First-principles data

intermediate of the gas-phase ligand exchange Ni(CH2CHCH2)Cp + Al(C2H5)3 → Ni(C2H5)Cp + Al(CH2CHCH2)(C2H5)2, singlet spin state, old bonds retained alongside the new | ωB97X-D3(BJ) | Al–C distance (bond formed in the reaction): 2.01 angstrom | Mayer bond order of the Al–C bond formed in the reaction: 0.94
the gas-phase protolysis Al(CH3)2Cl + CH3CH2OH → Al(CH3CH2O)(CH3)Cl + CH4 | ωB97X-D3(BJ) | r(Al–C) of the reacting bond in the first reactant: 1.94 angstrom | Mayer's bond order for the reacting aluminum-carbon bond in the first-listed reactant: 1.10 | Hirshfeld charge q_Al in reactant 1: 0.58 e | reacting H-O bond distance in reactant 2: 0.96 angstrom | Mayer bond order (MBO) of the reactive H–O bond in the second reactant: 0.98
an intermediate of the gas-phase ligand exchange Al(CH3)2Cl + Al(N(CH3)2)3 → Al(N(CH3)2)(CH3)Cl + Al(N(CH3)2)2(CH3), singlet, with both the old and the new bonds | ωB97X-D3(BJ) | Al–C distance (bond formed in the reaction): 2.14 angstrom | Mayer bond order of the Al–C bond formed in the reaction: 0.66